Simulation summary

Compound, System, Theory, Remark, "Effective activation Gibbs energy at 25 °C (maximum rise above the lowest preceding minimum, reactants included) [kJ/mol]", lg(k/s⁻¹) per bond from Eyring theory at 25 °C and c(etchant) = 1 mol/L, "log10 of the bimolecular Eyring rate constant per bond (L mol⁻¹ s⁻¹, 25 °C, dilute limit)"
the aqueous cleavage of the Si-O bond of Si(OH)2-O in the ring Si(OH)2O(SiH2O)3 (a cluster model of SiO2) by acid hydrolysis with H3O⁺, "3 further explicit waters, etchant at 1 mol/L, associative path", ωB97M-V/SMD//B3LYP-D4, "this method missed its lab check; probably too high, as the hydronium must stay beside the bond", 88.9, -2.8, -2.8